Simulation summary

One H2O molecule in low-k organosilicate glass (SiCOH) with a 2:3 CH3:Si ratio (Si27C18O45H54 supercell) was studied in transition-state theory on rev-vdW-DF2 on r2SCAN+rVV10 geometries (remark: not checked against measurements; the glass is a bond-switching model; may hold only below about 10^5 Pa; uncertain by an order of magnitude or more; a real film may be far more permeable; in some cells a lower path may be missing, or the top is approximate, as no saddle converged), where its log10 permeability in mol/(m s Pa) at 25 °C (dilute-gas limit, median of 5 cells) equals -14.8. One HCl molecule in a-SiO2 (1 OH per 6 Si, Si36O75H6 supercell) was studied in transition-state theory on rev-vdW-DF2 on r2SCAN+rVV10 geometries (remark: not checked against measurements; the glass is a bond-switching model; uncertain by an order of magnitude or more; a real film may be far more permeable; in some cells the top is approximate, as no saddle converged, or a lower path may be missing), where its log10 permeability in mol/(m s Pa) at 200 °C (dilute-gas limit, median of 5 cells) equals -23.6 and its log10 permeability in mol/(m s Pa) at 400 °C (dilute-gas limit, median of 5 cells) equals -21.1. Within transition-state theory on r2SCAN+rVV10, one HCl molecule in methyl-terminated OSG (SiCOH) with Me/Si ≈ 0.33 (Si30C10O55H30 cell) (at one cell's bottleneck, in a ring of 13 Si and 13 O atoms, centred 1.07 Å from the nearest atom of the undisturbed glass, closest contact H to O 1.76 Å) (remark: not checked against measurements; the glass is a bond-switching model; one of the path's saddles is unconfirmed, so the barrier may be too low; the top is approximate, as no saddle converged; uncertain by an order of magnitude or more; a real film may be far more permeable) is found to have a log10 permeability coefficient (mol m⁻¹ s⁻¹ Pa⁻¹) for that cell at 200 °C, dilute gas of -18.2 and a log10 permeability coefficient (mol m⁻¹ s⁻¹ Pa⁻¹) for that cell at 400 °C, dilute gas of -17.2. One triplet O2 molecule in Si28B24N54C8H10 model of amorphous SiBCN with 8 at.% hydrogen was studied in transition-state theory on r2SCAN on r2SCAN+rVV10 geometries (remark: not checked against measurements; the glass is a bond-switching model; the search can miss sites where the gas takes an electron or reacts; may hold only below about 10^5 Pa; for the intact gas, which may also react with the glass; may be too low, as a cell with no path isn't counted; uncertain by an order of magnitude or more; a real film may be far more permeable; in some cells another electronic state may be lower, or the gas reacts beyond the saddle, or counted from a lower form of the glass, or the gas is partly an ion, which semilocal DFT favours, or some of the gas's spin passes to the glass), where its log10 permeability in mol/(m s Pa) at 25 °C (dilute-gas limit, median of 4 cells) equals -38.5. One Ne atom in amorphous SiO2 of ordinary density, built by bond switching (at one cell's bottleneck, in a ring of 8 Si and 8 O atoms, centred 2.15 Å from the nearest atom of the undisturbed glass, closest contact Ne to O 2.43 Å) was studied in transition-state theory on r2SCAN+rVV10 (remark: this method missed its lab check on average over such films; the glass is a bond-switching model; uncertain by an order of magnitude or more; this model of silica is too open, and so too permeable), where its log10 permeability coefficient (mol m⁻¹ s⁻¹ Pa⁻¹) for that cell at 25 °C, dilute gas equals -20.4, its log10 permeability coefficient (mol m⁻¹ s⁻¹ Pa⁻¹) for that cell at 200 °C, dilute gas equals -17.9, its log10 permeability coefficient (mol m⁻¹ s⁻¹ Pa⁻¹) for that cell at 400 °C, dilute gas equals -16.6 and its log10 permeability coefficient (mol m⁻¹ s⁻¹ Pa⁻¹) for that cell at 900 °C, dilute gas equals -15.3. Within transition-state theory on PBE0-D3(BJ) on r2SCAN+rVV10 geometries, one N2 molecule in OSG network (SiCOH) of composition Si22C22O33H66 with as many CH3 groups as silicon atoms (remark: not checked against measurements; the glass is a bond-switching model; uncertain by an order of magnitude or more; a real film may be far more permeable; in some cells what the saddle joins is unconfirmed, or a lower path may be missing, or the top is approximate, as no saddle converged, or the gas only turns or shifts at the saddle, or one of the path's saddles is unconfirmed, so the barrier may be too low) is found to have a log10 permeability in mol/(m s Pa) at 25 °C (dilute-gas limit, median of 5 cells) of -19.5, a log10 permeability in mol/(m s Pa) at 200 °C (dilute-gas limit, median of 5 cells) of -17.6 and a log10 permeability in mol/(m s Pa) at 400 °C (dilute-gas limit, median of 5 cells) of -16.6. One HCl molecule in organosilicate glass (SiCOH) with 25% of its bridges as Si-CH2-Si (Si32C16O48H32 model) was studied in transition-state theory on r2SCAN on r2SCAN+rVV10 geometries (remark: not checked against measurements; the glass is a bond-switching model; uncertain by an order of magnitude or more; a real film may be far more permeable; in some cells the top is approximate, as no saddle converged, or what the saddle joins is unconfirmed, or the barrier is only a lower bound for its path, or a lower path may be missing), where its log10 permeability in mol/(m s Pa) at 200 °C (dilute-gas limit, median of 5 cells) equals -25.2 and its log10 permeability in mol/(m s Pa) at 400 °C (dilute-gas limit, median of 5 cells) equals -22.1. One NO molecule in amorphous SiC:H dielectric whose H atomic fraction is 42% (represented by Si40C44H60) was studied in transition-state theory on r2SCAN on r2SCAN+rVV10 geometries (remark: not checked against measurements; the glass is a bond-switching model; the search can miss sites where the gas takes an electron or reacts; for the intact gas, which may also react with the glass; uncertain by an order of magnitude or more; a real film may be far more permeable; in some cells the gas is partly an ion, which semilocal DFT favours, or the barrier is only a lower bound for its path, or a lower path may be missing, or what the saddle joins is unconfirmed, or the top is approximate, as no saddle converged), where its log10 permeability in mol/(m s Pa) at 25 °C (dilute-gas limit, median of 5 cells) equals -42.8, its log10 permeability in mol/(m s Pa) at 200 °C (dilute-gas limit, median of 5 cells) equals -32.9 and its log10 permeability in mol/(m s Pa) at 400 °C (dilute-gas limit, median of 5 cells) equals -27.8. Within transition-state theory on r2SCAN+rVV10, one He atom in amorphous Si44N62H26 (a model of SiN:H at 20 at.% H concentration) (remark: not checked against measurements; the glass is a bond-switching model; uncertain by an order of magnitude or more; a real film may be far more permeable) is found to have a log10 permeability in mol/(m s Pa) at 25 °C (dilute-gas limit, median of 5 cells) of -25.7, a log10 permeability in mol/(m s Pa) at 200 °C (dilute-gas limit, median of 5 cells) of -21.1 and a log10 permeability in mol/(m s Pa) at 400 °C (dilute-gas limit, median of 5 cells) of -18.8. One He atom in amorphous GeS2 network (at one cell's bottleneck, centred 2.38 Å from the nearest atom of the undisturbed glass, closest contact He to S 2.63 Å) was studied in transition-state theory on r2SCAN+rVV10 (remark: not checked against measurements; a learned potential made the glass; a lower path may be missing; uncertain by an order of magnitude or more; a real film may be far more permeable), where its log10 permeability coefficient (mol m⁻¹ s⁻¹ Pa⁻¹) for that cell at 25 °C, dilute gas equals -16.5, its log10 permeability coefficient (mol m⁻¹ s⁻¹ Pa⁻¹) for that cell at 200 °C, dilute gas equals -15.0 and its log10 permeability coefficient (mol m⁻¹ s⁻¹ Pa⁻¹) for that cell at 400 °C, dilute gas equals -14.3. One H2 molecule in amorphous Al3O3N network was studied in transition-state theory on r2SCAN+rVV10 (remark: not checked against measurements; a learned potential made the glass; for the intact gas, which may also react with the glass; uncertain by an order of magnitude or more; a real film may be far more permeable), where its log10 permeability in mol/(m s Pa) at 25 °C (dilute-gas limit, median of 5 cells) equals -53.7, its log10 permeability in mol/(m s Pa) at 200 °C (dilute-gas limit, median of 5 cells) equals -39.0 and its log10 permeability in mol/(m s Pa) at 400 °C (dilute-gas limit, median of 5 cells) equals -31.5. One CO2 molecule in BPSG (Si28B6P4O75 model, Si:B:P = 14:3:2) was studied in transition-state theory on r2SCAN+rVV10 (remark: not checked against measurements; the glass is a bond-switching model; uncertain by an order of magnitude or more; a real film may be far more permeable), where its log10 permeability in mol/(m s Pa) at 200 °C (dilute-gas limit, median of 5 cells) equals -24.5, its log10 permeability in mol/(m s Pa) at 400 °C (dilute-gas limit, median of 5 cells) equals -21.9 and its log10 permeability in mol/(m s Pa) at 900 °C (dilute-gas limit, median of 5 cells) equals -19.1. Within transition-state theory on r2SCAN+rVV10, one Xe atom in hydrogenated amorphous carbon (a-C:H) with 36% H (modelled as C96H54) (at one cell's bottleneck, centred 1.63 Å from the nearest atom of the undisturbed glass, closest contact Xe to H 2.22 Å) (remark: not checked against measurements; the glass is a bond-switching model; uncertain by an order of magnitude or more; a real film may be far more permeable) is found to have a log10 permeability coefficient (mol m⁻¹ s⁻¹ Pa⁻¹) for that cell at 25 °C, dilute gas of -77.0, a log10 permeability coefficient (mol m⁻¹ s⁻¹ Pa⁻¹) for that cell at 200 °C, dilute gas of -53.9 and a log10 permeability coefficient (mol m⁻¹ s⁻¹ Pa⁻¹) for that cell at 400 °C, dilute gas of -42.3. Within transition-state theory on r2SCAN+rVV10, one CO2 molecule in hydrogenated amorphous silicon carbonitride (a-SiCN:H, 39 at.% H, Si36N22C28H54 cell) (at one cell's bottleneck, in a ring of 12 Si, 5 C and 7 N atoms, centred 1.79 Å from the nearest atom of the undisturbed glass, closest contact O to H 1.99 Å) (remark: not checked against measurements; the glass is a bond-switching model; may hold only below about 10^4 Pa; for the intact gas, which may also react with the glass; uncertain by an order of magnitude or more; a real film may be far more permeable) is found to have a log10 permeability coefficient (mol m⁻¹ s⁻¹ Pa⁻¹) for that cell at 25 °C, dilute gas of -36.0. One H2O molecule in amorphous SiOC (9 at.% C, no H, modeled as Si42C10O64) (at one cell's bottleneck, in a ring of 14 Si, 2 C and 12 O atoms, centred 2.95 Å from the nearest atom of the undisturbed glass, closest contact H to O 2.17 Å) was studied in transition-state theory on r2SCAN+rVV10 (remark: not checked against measurements; the glass is a bond-switching model; may hold only below about 10^1 Pa; for the intact gas, which may also react with the glass; uncertain by an order of magnitude or more; a real film may be far more permeable), where its log10 permeability coefficient (mol m⁻¹ s⁻¹ Pa⁻¹) for that cell at 25 °C, dilute gas equals -10.5. Within transition-state theory on r2SCAN+rVV10, one triplet O2 molecule in P-doped amorphous SiO2 (PSG) with eight Si atoms for every P atom (simulation cell Si32P4O74) (at one cell's bottleneck, centred 2.11 Å from the nearest atom of the undisturbed glass, closest contact O to O 2.49 Å) (remark: not checked against measurements; the glass is a bond-switching model; the search can miss sites where the gas takes an electron or reacts; uncertain by an order of magnitude or more; a real film may be far more permeable) is found to have a log10 permeability coefficient (mol m⁻¹ s⁻¹ Pa⁻¹) for that cell at 25 °C, dilute gas of -25.0, a log10 permeability coefficient (mol m⁻¹ s⁻¹ Pa⁻¹) for that cell at 200 °C, dilute gas of -21.3, a log10 permeability coefficient (mol m⁻¹ s⁻¹ Pa⁻¹) for that cell at 400 °C, dilute gas of -19.3 and a log10 permeability coefficient (mol m⁻¹ s⁻¹ Pa⁻¹) for that cell at 900 °C, dilute gas of -17.3. One HF molecule in F-doped silicon oxide (SiOF) with 7 at.% F (amorphous Si36F8O68 model) (at one cell's bottleneck, in a ring of 13 Si and 13 O atoms, centred 2.34 Å from the nearest atom of the undisturbed glass, closest contact H to O 1.80 Å) was studied in transition-state theory on r2SCAN+rVV10 (remark: not checked against measurements; the glass is a bond-switching model; uncertain by an order of magnitude or more; a real film may be far more permeable), where its log10 permeability coefficient (mol m⁻¹ s⁻¹ Pa⁻¹) for that cell at 200 °C, dilute gas equals -12.6, its log10 permeability coefficient (mol m⁻¹ s⁻¹ Pa⁻¹) for that cell at 400 °C, dilute gas equals -13.1 and its log10 permeability coefficient (mol m⁻¹ s⁻¹ Pa⁻¹) for that cell at 900 °C, dilute gas equals -13.6. Within transition-state theory on r2SCAN+rVV10, one H2 molecule in amorphous Si4O5N2 (at one cell's bottleneck, in a ring of 7 Si, 3 N and 4 O atoms, centred 2.22 Å from the nearest atom of the undisturbed glass, closest contact H to O 2.25 Å) (remark: not checked against measurements; a learned potential made the glass; uncertain by an order of magnitude or more; a real film may be far more permeable) is found to have a log10 permeability coefficient (mol m⁻¹ s⁻¹ Pa⁻¹) for that cell at 25 °C, dilute gas of -18.8, a log10 permeability coefficient (mol m⁻¹ s⁻¹ Pa⁻¹) for that cell at 200 °C, dilute gas of -16.7, a log10 permeability coefficient (mol m⁻¹ s⁻¹ Pa⁻¹) for that cell at 400 °C, dilute gas of -15.6 and a log10 permeability coefficient (mol m⁻¹ s⁻¹ Pa⁻¹) for that cell at 900 °C, dilute gas of -14.4. Within transition-state theory on r2SCAN+rVV10, one NH3 molecule in amorphous sp²-bonded BN (remark: not checked against measurements; the glass is a bond-switching model; may hold only below about 10^-11 Pa; for the intact gas, which may also react with the glass; uncertain by an order of magnitude or more; a real film may be far more permeable; in some cells a lower path may be missing, or the barrier is only a lower bound for its path, or one of the path's saddles is unconfirmed, so the barrier may be too low) is found to have a log10 permeability in mol/(m s Pa) at 25 °C (dilute-gas limit, median of 5 cells) of -58.4. Within transition-state theory on r2SCAN+rVV10, one He atom in amorphous Al2O3 network (remark: not checked against measurements; a learned potential made the glass; uncertain by an order of magnitude or more; a real film may be far more permeable) is found to have a log10 permeability in mol/(m s Pa) at 25 °C (dilute-gas limit, median of 5 cells) of -40.6, a log10 permeability in mol/(m s Pa) at 200 °C (dilute-gas limit, median of 5 cells) of -30.6 and a log10 permeability in mol/(m s Pa) at 400 °C (dilute-gas limit, median of 5 cells) of -25.6. Within transition-state theory on r2SCAN+rVV10, one CH4 molecule in amorphous SiOCN with 11% H (modelled as Si40O40N18C10H14) (remark: not checked against measurements; the glass is a bond-switching model; uncertain by an order of magnitude or more; a real film may be far more permeable) is found to have a log10 permeability in mol/(m s Pa) at 200 °C (dilute-gas limit, median of 5 cells) of -29.7 and a log10 permeability in mol/(m s Pa) at 400 °C (dilute-gas limit, median of 5 cells) of -25.3. Within transition-state theory on r2SCAN+rVV10, one NH3 molecule in hydrogenated amorphous silicon carbonitride (SiCN:H) with 21% H (modelled as Si46N32C26H28) (remark: not checked against measurements; the glass is a bond-switching model; may hold only below about 10^0 Pa; for the intact gas, which may also react with the glass; uncertain by an order of magnitude or more; a real film may be far more permeable; in some cells one of the path's saddles is unconfirmed, so the barrier may be too low, or a lower path may be missing, or counted from a lower form of the glass) is found to have a log10 permeability in mol/(m s Pa) at 25 °C (dilute-gas limit, median of 5 cells) of -49.5. Within transition-state theory on PBE0-D3(BJ) on r2SCAN+rVV10 geometries, one N2 molecule in amorphous Ta2O5 network (remark: not checked against measurements; a learned potential made the glass; uncertain by an order of magnitude or more; a real film may be far more permeable; in some cells a lower path may be missing, or what the saddle joins is unconfirmed, or the top is approximate, as no saddle converged) is found to have a log10 permeability in mol/(m s Pa) at 25 °C (dilute-gas limit, median of 5 cells) of -65.5, a log10 permeability in mol/(m s Pa) at 200 °C (dilute-gas limit, median of 5 cells) of -47.0 and a log10 permeability in mol/(m s Pa) at 400 °C (dilute-gas limit, median of 5 cells) of -37.6. Within transition-state theory on PBE0-D3(BJ) on r2SCAN+rVV10 geometries, one H2O molecule in amorphous Al2SiO5 network (remark: not checked against measurements; a learned potential made the glass; for the intact gas, which may also react with the glass; uncertain by an order of magnitude or more; a real film may be far more permeable; in some cells a lower path may be missing, or one of the path's saddles is unconfirmed, so the barrier may be too low) is found to have a log10 permeability in mol/(m s Pa) at 200 °C (dilute-gas limit, median of 5 cells) of -26.6, a log10 permeability in mol/(m s Pa) at 400 °C (dilute-gas limit, median of 5 cells) of -23.6 and a log10 permeability in mol/(m s Pa) at 900 °C (dilute-gas limit, median of 5 cells) of -20.3. Within transition-state theory on PBE0-D3(BJ) on r2SCAN+rVV10 geometries, one H2O molecule in hydrogenated silicon-rich silicon nitride (SRN, a-SiN:H, H atomic fraction 13%) represented by Si52N56H16 (remark: not checked against measurements; the glass is a bond-switching model; may hold only below about 10^4 Pa; for the intact gas, which may also react with the glass; may be too low, as a cell with no path isn't counted; uncertain by an order of magnitude or more; a real film may be far more permeable) is found to have a log10 of the permeability in mol/(m s Pa) (dilute gas, 25 °C, median from one cell) of -87.7. Within transition-state theory on r2SCAN+rVV10, one H2O molecule in amorphous Si2N2O network (at one cell's bottleneck, in a ring of 7 Si, 6 N and 1 O atoms, centred 0.96 Å from the nearest atom of the undisturbed glass, closest contact H to O 1.38 Å) (remark: not checked against measurements; a learned potential made the glass; for the intact gas, which may also react with the glass; uncertain by an order of magnitude or more; a real film may be far more permeable) is found to have a log10 permeability coefficient (mol m⁻¹ s⁻¹ Pa⁻¹) for that cell at 200 °C, dilute gas of -46.0, a log10 permeability coefficient (mol m⁻¹ s⁻¹ Pa⁻¹) for that cell at 400 °C, dilute gas of -37.2 and a log10 permeability coefficient (mol m⁻¹ s⁻¹ Pa⁻¹) for that cell at 900 °C, dilute gas of -28.3. Within transition-state theory on r2SCAN+rVV10, one NH3 molecule in hydrogenated amorphous silicon (a-Si:H) containing 10% hydrogen (H12Si108 supercell) (at one cell's bottleneck, in a ring of 10 Si atoms, centred 1.32 Å from the nearest atom of the undisturbed glass, closest contact H to H 1.62 Å) (remark: not checked against measurements; a learned potential made the glass; for the intact gas, which may also react with the glass; a lower path may be missing; uncertain by an order of magnitude or more; a real film may be far more permeable) is found to have a log10 permeability coefficient (mol m⁻¹ s⁻¹ Pa⁻¹) for that cell at 200 °C, dilute gas of -52.3 and a log10 permeability coefficient (mol m⁻¹ s⁻¹ Pa⁻¹) for that cell at 400 °C, dilute gas of -41.5. Within transition-state theory on r2SCAN+rVV10, one Kr atom in amorphous HfO2 network (at one cell's bottleneck, in a ring of 4 Hf and 4 O atoms, centred 1.99 Å from the nearest atom of the undisturbed glass, closest contact Kr to O 2.47 Å) (remark: not checked against measurements; a learned potential made the glass; bonds of the glass change; a lower path may be missing; uncertain by an order of magnitude or more; a real film may be far more permeable) is found to have a log10 permeability coefficient (mol m⁻¹ s⁻¹ Pa⁻¹) for that cell at 25 °C, dilute gas of -114.9, a log10 permeability coefficient (mol m⁻¹ s⁻¹ Pa⁻¹) for that cell at 200 °C, dilute gas of -77.8 and a log10 permeability coefficient (mol m⁻¹ s⁻¹ Pa⁻¹) for that cell at 400 °C, dilute gas of -59.0. One He atom in amorphous Si3N4 network was studied in transition-state theory on rev-vdW-DF2 on r2SCAN+rVV10 geometries (remark: not checked against measurements; a learned potential made the glass; uncertain by an order of magnitude or more; a real film may be far more permeable), where its log10 permeability in mol/(m s Pa) at 25 °C (dilute-gas limit, median of 5 cells) equals -52.5, its log10 permeability in mol/(m s Pa) at 200 °C (dilute-gas limit, median of 5 cells) equals -38.1, its log10 permeability in mol/(m s Pa) at 400 °C (dilute-gas limit, median of 5 cells) equals -30.8 and its log10 permeability in mol/(m s Pa) at 900 °C (dilute-gas limit, median of 5 cells) equals -23.5.